Task: estimate the HSE result for pre-perovskite PbTiO3 in I4/m.
Answer: calculated band gap 3.61 eV

Task: estimate the r²SCAN result for Al3CuTi2 in No. 166.
Answer: net magnetic moment 0.30 μB/atom

Task: estimate the r2SCAN+rVV10 result for the Th3GaIn2CsTe3 (001) surface in No. 71.
Answer: work function 0.75 eV

Task: estimate the r²SCAN result for the Al2In2C (0001) surface in No. 166.
Answer: work function 4.42 eV

Task: estimate the r2SCAN+rVV10 result for tetragonal double perovskite GaSr2SbO6.
Answer: net magnetic moment 0.00 μB/atom

Q: What does r²SCAN give for neutral v_N in TiMn3N4 in No. 123?
A: The change of the net moment by a vacancy is 0.65 μB.

Task: estimate the r2SCAN+U+rVV10 result for triclinic WCuO4 in No. 2.
Answer: net magnetic moment 0.00 μB/atom

Task: estimate the GGA-PBEsol result for V5HTe4 in No. 87.
Answer: bulk modulus 67 GPa

Q: What does HSE give for Al4CuNa3O8 in No. 1?
A: The net magnetic moment is 0.00 μB/atom.

Q: What does r2SCAN+rVV10 give for BiMgTeI3 in P3m1?
A: The net magnetic moment is 0.00 μB/atom.

Task: estimate the r²SCAN result for HgHf3B5H in No. 164.
Answer: volume 11.2 Å³/atom

Task: estimate the HSE result for ZrPtBa3Se2S4 in No. 9.
Answer: calculated band gap 2.36 eV

Q: What does r2SCAN+U give for the pyrochlore Mn2Sb2O7 (110) surface?
A: The surface energy is 1.08 J/m2.

Q: What does GGA-PBEsol give for TiNa2As2 in No. 72?
A: The volume is 25.1 Å³/atom.

Task: estimate the the study of doping limits (r2SCAN+rVV10, against HSE06's band edges) result for Ga12SbAs4P7 in No. 8.
Answer: p-type doping limit above the valence-band top -1.16 eV and n-type doping limit below the conduction-band bottom 0.00 eV

Q: What does r²SCAN give for AuTa6C4Sb in No. 59?
A: The volume is 13.7 Å³/atom.